Simulation summary

Compound & Symmetry & Case & Theory & Average DOS within approximately ±0.4 eV of the Fermi level [states/eV per atom] \\
\hline
tetragonal ordered Ta2Se0.25S0.75 & No. 107 & at 3 GPa & r²SCAN+D3(BJ) & 0.461 \\